hydroxylated monoclinic HfO2(-111), with 2.3 terminal OH and 2.3 bridging OH per nm², C atom (bonded to H and C, and to Hf of the surface) of intact adsorbed C2H2, coverage 0.76 per nm² / r2SCAN+rVV10 (remark: a bond of the surface opens) / d_C-H 1.09 Å / C–C bond length 1.33 Å / interatomic distance of the C-Hf bond (adsorbate to substrate) 2.27 Å / height relative to the topmost heavy atom of the surface before adsorption 0.4 Å
SiO2(101) (α-cristobalite, single SiOH: 4.9 nm⁻²), C atom (in C12H29O4Zr; bonded to H, O and 2 C; C-O 1.40 Å, C-C 1.52 Å; one of 3 alike) of reacted Zr(OiPr)4 (turned into C12H29O4Zr (with H from the slab, on O)), θ = 0.61 nm⁻² / r2SCAN+rVV10 (remark: other products may be lower) / d_C-H 1.10 Å / height relative to the topmost heavy atom of the surface before adsorption 4.4 Å